Computed values

YRbFr$_2$Cl$_6$ (#225) / r²SCAN+rVV10 / average atomic basin volume of francium from Bader analysis: 48.5 Å^3 / average atomic basin volume of rubidium from Bader analysis: 25.2 Å^3 / average atomic basin volume of yttrium from Bader analysis: 13.5 Å^3 / average atomic basin volume of chlorine from Bader analysis: 37.4 Å^3
GaRh$_2$Mg$_2$Sc$_5$ (#127) / r2SCAN / average atomic basin volume of scandium from Bader analysis: 13.5 Å^3 / average atomic basin volume of magnesium from Bader analysis: 17.2 Å^3 / average atomic basin volume of rhodium from Bader analysis: 36.5 Å^3 / average atomic basin volume of gallium from Bader analysis: 34.3 Å^3
SnNi$_5$Sb (#123) / r2SCAN / average atomic basin volume of nickel from Bader analysis: 12.5 Å^3 / average atomic basin volume of tin from Bader analysis: 14.9 Å^3 / average atomic basin volume of antimony from Bader analysis: 20.0 Å^3
Ag$_2$NO$_3$Br (#62) / r2SCAN / average atomic basin volume of silver from Bader analysis: 19.2 Å^3 / average atomic basin volume of nitrogen from Bader analysis: 5.6 Å^3 / average atomic basin volume of bromine from Bader analysis: 28.5 Å^3 / average atomic basin volume of oxygen from Bader analysis: 12.9 Å^3
BiAg$_5$Pd$_6$ (#65) / r2SCAN / average atomic basin volume of palladium from Bader analysis: 16.8 Å^3 / average atomic basin volume of silver from Bader analysis: 16.0 Å^3 / average atomic basin volume of bismuth from Bader analysis: 18.8 Å^3
C2H5Cl3O (Pca21) / r²SCAN+rVV10 / average atomic basin volume of carbon from Bader analysis: 8.1 Å^3 / average atomic basin volume of hydrogen from Bader analysis: 5.4 Å^3 / average atomic basin volume of oxygen from Bader analysis: 15.1 Å^3 / average atomic basin volume of chlorine from Bader analysis: 29.5 Å^3
Al$_2$Au$_2$Ba (#15) / r2SCAN / average atomic basin volume of barium from Bader analysis: 29.1 Å^3 / average atomic basin volume of gold from Bader analysis: 37.6 Å^3 / average atomic basin volume of aluminum from Bader analysis: 9.9 Å^3
ZnCdO$_2$ (#31) / r2SCAN / average atomic basin volume of cadmium from Bader analysis: 16.7 Å^3 / average atomic basin volume of zinc from Bader analysis: 10.8 Å^3 / average atomic basin volume of oxygen from Bader analysis: 13.8 Å^3
Al$_6$Cu$_6$Hf (#71) / r2SCAN / average atomic basin volume of hafnium from Bader analysis: 15.9 Å^3 / average atomic basin volume of copper from Bader analysis: 16.3 Å^3 / average atomic basin volume of aluminum from Bader analysis: 10.8 Å^3
CaMn$_2$P$_4$O$_{14}$ (#1) / r²SCAN+U / average atomic basin volume of calcium from Bader analysis: 13.3 Å^3 / average atomic basin volume of manganese from Bader analysis: 9.4 Å^3 / average atomic basin volume of phosphorus from Bader analysis: 2.9 Å^3 / average atomic basin volume of oxygen from Bader analysis: 16.6 Å^3
YB$_6$ (yttrium hexaboride) (#221) / r2SCAN / average atomic basin volume of yttrium from Bader analysis: 15.1 Å^3 / average atomic basin volume of boron from Bader analysis: 8.9 Å^3
BiGdO$_3$ (#8) / r2SCAN / average atomic basin volume of gadolinium from Bader analysis: 15.4 Å^3 / average atomic basin volume of bismuth from Bader analysis: 23.5 Å^3 / average atomic basin volume of oxygen from Bader analysis: 15.8 Å^3
In$_4$PtCa (#63) / r2SCAN / average atomic basin volume of calcium from Bader analysis: 15.1 Å^3 / average atomic basin volume of platinum from Bader analysis: 26.4 Å^3 / average atomic basin volume of indium from Bader analysis: 25.0 Å^3
Al$_2$Rb$_2$Si$_3$S$_{10}$ (#43) / r²SCAN+rVV10 / average atomic basin volume of rubidium from Bader analysis: 29.5 Å^3 / average atomic basin volume of aluminum from Bader analysis: 5.3 Å^3 / average atomic basin volume of silicon from Bader analysis: 5.8 Å^3 / average atomic basin volume of sulfur from Bader analysis: 33.7 Å^3
TaCuS$_2$ (#186) / r2SCAN / average atomic basin volume of copper from Bader analysis: 12.9 Å^3 / average atomic basin volume of tantalum from Bader analysis: 13.6 Å^3 / average atomic basin volume of sulfur from Bader analysis: 19.1 Å^3
PdSrTe (#194) / r²SCAN+rVV10 / average atomic basin volume of strontium from Bader analysis: 19.1 Å^3 / average atomic basin volume of palladium from Bader analysis: 25.3 Å^3 / average atomic basin volume of tellurium from Bader analysis: 33.9 Å^3